compound	space group	case	functional	work function Φ [eV]	lab value
Y5N	R-3m	(11-20) surface, 5.2 Å film	DFT (PBEsol)	3.0	-
Ag4 Cu5	-	slab cut parallel to the (001) plane, about 12 Å thick ({531} on the underlying cubic axes), with Rh for the outermost Ag	DFT (r2SCAN)	4.5	-
Hf1 N1	P6_3/mmc, no. 194	(10-10) surface, 10.8 Å film	rev-vdW-DF2	3.8	Hf1 N1 (Fm-3m): work function = 3.7 eV
CaScTaIr2	I-4m2	(100) surface, 8.7 Å film	optB88-vdW	3.7	-